Calculated properties

[PBEsol] PdPt3Si4 in P-1, -4.5% [100] uniaxial strain, lateral dimensions fixed: N(E) within ~0.4 eV of E_F = 0.240 states/eV per atom, elastic strain energy = 30.55 meV atom⁻¹, σ (uniaxial, tension positive) = -15.61 GPa
[vdW-DF-C09] Pd8Sn3Pb in Pm: N(E) within ~0.4 eV of E_F = 0.376 states/eV per atom
[LDA] MgTi2O4 in Fd-3m, (111)-plane biaxial strain: -3.6%: N(E) within ~0.4 eV of E_F = 0.571 states/eV per atom
[r2SCAN-L] TaTiCo10 in Pmmm (remark: doubtful): N(E) within ~0.4 eV of E_F = 0.917 states/eV per atom, DOS spin polarization near E_F = -52.06 %, maximum atom-resolved spin moment = 1.595 Bohr magnetons
[WC] Ag7AuIn2Sb in Cm: N(E) within ~0.4 eV of E_F = 0.303 states/eV per atom
[r2SCAN] Na2AlVO4 in P2/m (remark: not the ground state): N(E) within ~0.4 eV of E_F = 0.363 states/eV per atom, maximum atom-resolved spin moment = 1.769 Bohr magnetons
[PBEsol] MnAu5 in Pmmn, -1.2% biaxial strain in the (100) plane: N(E) within ~0.4 eV of E_F = 0.386 states/eV per atom, DOS spin polarization near E_F = -29.98 %, maximum atom-resolved spin moment = 3.952 Bohr magnetons, elastic strain energy = 1.338 meV atom⁻¹, direction-averaged in-plane stress σ_ip (positive for tension) = -0.789 GPa
[PBEsol] Nb8Mo6FeNi in Fmmm, external pressure of 6 GPa: N(E) within ~0.4 eV of E_F = 0.764 states/eV per atom